Simulation summary

Calculations on the Ga3Al2As3Sb2(100) surface [I-4m2] (film thickness 6.3 Å) with DFT-PBE yield a mean distance to the nearest neighbour of 2.530 Å, a distance between the film's outermost nuclei of 4.948 Å and a shortest distance between two atoms of 2.475 Å.
Calculations on the HfTa2C3(10-10) surface [P-3m1] (film thickness 11.0 Å) with DFT-PBEsol yield a mean distance to the nearest neighbour of 2.111 Å, a distance between the film's outermost nuclei of 9.761 Å and a shortest distance between two atoms of 1.989 Å.
With DFT-PBEsol, we obtain for the (100) surface of Ti2CSi [Imm2] (7.3 Å film) a mean distance to the nearest neighbour of 2.095 Å, a distance between the film's outermost nuclei of 6.292 Å and a shortest distance between two atoms of 1.899 Å.
Calculations on the KNi2S2(101) surface [I4/mmm] (film thickness 3.7 Å) with DFT-PBE yield a mean distance to the nearest neighbour of 2.347 Å, a distance between the film's outermost nuclei of 2.446 Å and a shortest distance between two atoms of 2.127 Å.
With DFT-PBEsol, we obtain for the A-type Lu2O3(0001) surface [P-3m1] (film thickness 17.2 Å) a mean distance to the nearest neighbour of 2.219 Å, a distance between the film's outermost nuclei of 15.61 Å and a shortest distance between two atoms of 2.144 Å.
With DFT-PBE, we obtain for the Nb2CN(11-20) surface [P3m1] (film thickness 5.0 Å) a mean distance to the nearest neighbour of 2.008 Å, a distance between the film's outermost nuclei of 3.482 Å and a shortest distance between two atoms of 1.993 Å.
With DFT-r2SCAN, we obtain for the (10-11) surface of ThCu2 [P6/mmm] (10.1 Å film) a mean distance to the nearest neighbour of 2.626 Å, a distance between the film's outermost nuclei of 7.757 Å and a shortest distance between two atoms of 2.457 Å.
Calculations on the SnGe2SeTe2(010) surface [Cm] (film thickness 10.4 Å) with DFT-PBEsol yield a mean distance to the nearest neighbour of 2.691 Å, a distance between the film's outermost nuclei of 8.453 Å and a shortest distance between two atoms of 2.427 Å.
Calculations on the NaCl-type YS(001) surface (film thickness 16.6 Å) with DFT-PBE yield a mean distance to the nearest neighbour of 2.699 Å, a distance between the film's outermost nuclei of 14.16 Å and a shortest distance between two atoms of 2.602 Å.
With PBE+D3(BJ), we obtain for a sheet of 1T-HfS2 [P-3m1] (1 layer) a mean distance to the nearest neighbour of 2.547 Å, a height between the outermost atoms of 2.918 Å and a lattice constant a of 3.616 Å.
Calculations on the HgGeNAs(11-20) surface [P3m1] (film thickness 5.8 Å) with DFT-PBE yield a mean distance to the nearest neighbour of 2.058 Å, a distance between the film's outermost nuclei of 4.442 Å and a shortest distance between two atoms of 1.751 Å.
With DFT-PBEsol, we obtain for the GeSiC(11-20) surface [P3m1] (film thickness 5.0 Å) a mean distance to the nearest neighbour of 1.962 Å, a distance between the film's outermost nuclei of 4.693 Å and a shortest distance between two atoms of 1.814 Å.
With DFT-r2SCAN, we obtain for the (11-20) surface of InAlN2 [R3m] (5.0 Å film) a mean distance to the nearest neighbour of 1.891 Å, a distance between the film's outermost nuclei of 3.609 Å and a shortest distance between two atoms of 1.800 Å.
With DFT-PBEsol, we obtain for the Hf3Ge2(100) surface [P4/mbm] (film thickness 7.1 Å) a mean distance to the nearest neighbour of 2.682 Å, a distance between the film's outermost nuclei of 5.654 Å and a shortest distance between two atoms of 2.602 Å.
Calculations on the antifluorite Li2O(110) surface (film thickness 11.5 Å) with DFT-PBE yield a mean distance to the nearest neighbour of 1.967 Å, a distance between the film's outermost nuclei of 9.757 Å and a shortest distance between two atoms of 1.927 Å.
With DFT-PBEsol, we obtain for the TlSe-type InTlTe2(101) surface (film thickness 5.4 Å) (remark: doubtful: the cells may differ in a second way, such as a distortion that only some of them made, so their differences needn't come from the stated change) a mean distance to the nearest neighbour of 2.919 Å, a distance between the film's outermost nuclei of 4.139 Å and a shortest distance between two atoms of 2.778 Å.
With r2SCAN+D3(BJ), we obtain for an ultrathin sheet of BiSbS3 [Cm] (number of layers: 2) a mean distance to the nearest neighbour of 2.534 Å, a height between the outermost atoms of 15.97 Å and a mean spacing of the layers of 9.284 Å.
Calculations on the TiGeSi(001) surface [C2/c] (film thickness 8.6 Å) with DFT-PBEsol yield a mean distance to the nearest neighbour of 2.546 Å, a distance between the film's outermost nuclei of 6.852 Å and a shortest distance between two atoms of 2.466 Å.
Calculations on the beta-tin Si(001) surface (film thickness 4.6 Å) with DFT-PBEsol yield a mean distance to the nearest neighbour of 2.409 Å, a distance between the film's outermost nuclei of 2.761 Å and a shortest distance between two atoms of 2.373 Å.
Calculations on the rutile SnO2(110) surface [P42/mnm] (film thickness 13.5 Å) with DFT-PBEsol yield a mean distance to the nearest neighbour of 2.032 Å, a distance between the film's outermost nuclei of 12.96 Å and a shortest distance between two atoms of 1.991 Å.
Calculations on a (110)-cut slab of CdTe (around 14 angstroms thick, outermost tellurium swapped out for sulfur) with DFT-PBEsol yield a mean distance to the nearest neighbour of 2.649 Å, a height between the outermost atoms of 10.99 Å and a distance from a replaced site to the nearest atom of the rest of the film of 2.502 Å.
With DFT-PBE, we obtain for the (11-20) surface of PbSnSTe [R3m] (6.6 Å film) a mean distance to the nearest neighbour of 2.742 Å, a distance between the film's outermost nuclei of 4.619 Å and a shortest distance between two atoms of 2.554 Å.
With DFT-PBE, we obtain for the Hf3CN2(10-10) surface [P-3m1] (film thickness 5.6 Å) a mean distance to the nearest neighbour of 2.078 Å, a distance between the film's outermost nuclei of 4.219 Å and a shortest distance between two atoms of 2.029 Å.
Calculations on the ZnO(110) surface [F-43m] (film thickness 4.8 Å) with DFT-PBEsol yield a mean distance to the nearest neighbour of 1.886 Å, a distance between the film's outermost nuclei of 3.244 Å and a shortest distance between two atoms of 1.850 Å.
Calculations on the (11-20) surface of ScZnInO4 [R3m] (6.8 Å film) with DFT-PBEsol yield a mean distance to the nearest neighbour of 1.971 Å, a distance between the film's outermost nuclei of 5.257 Å and a shortest distance between two atoms of 1.880 Å.
Calculations on the Pb3S2Se(001) surface [Immm] (film thickness 19.0 Å) with DFT-PBEsol yield a mean distance to the nearest neighbour of 2.861 Å, a distance between the film's outermost nuclei of 16.81 Å and a shortest distance between two atoms of 2.781 Å.
Calculations on the Ta3GeSi5(001) surface [C2] (film thickness 19.8 Å) with DFT-PBEsol yield a mean distance to the nearest neighbour of 2.571 Å, a distance between the film's outermost nuclei of 17.88 Å and a shortest distance between two atoms of 2.530 Å.
With DFT-r2SCAN, we obtain for the Mg2Cu2SnSb(100) surface [Pmn21] (film thickness 4.3 Å) a mean distance to the nearest neighbour of 2.572 Å, a distance between the film's outermost nuclei of 2.278 Å and a shortest distance between two atoms of 2.517 Å.
With DFT-PBE, we obtain for the Rh2GeSi(100) surface [Pmn21] (film thickness 4.8 Å) a mean distance to the nearest neighbour of 2.402 Å, a distance between the film's outermost nuclei of 3.235 Å and a shortest distance between two atoms of 2.362 Å.
With DFT-PBEsol, we obtain for the 2H-ZnSe(10-10) surface (film thickness 10.3 Å) a mean distance to the nearest neighbour of 2.392 Å, a distance between the film's outermost nuclei of 8.467 Å and a shortest distance between two atoms of 2.326 Å.
Calculations on the corundum V2O3(0001) surface [R-3c] (film thickness 4.7 Å) with DFT-PBEsol yield a mean distance to the nearest neighbour of 1.818 Å, a distance between the film's outermost nuclei of 3.653 Å and a shortest distance between two atoms of 1.784 Å.
Calculations on the Sc5N4P(001) surface [I4/m] (film thickness 7.1 Å) with DFT-PBE yield a mean distance to the nearest neighbour of 2.213 Å, a distance between the film's outermost nuclei of 5.718 Å and a shortest distance between two atoms of 2.145 Å.